First-principles data

| compound | symmetry | functional | avg. Im ε_inter for λ from 800 to 2500 nm |
|---|---|---|---|
| HfAg | P4/nmm | r²SCAN | 12 |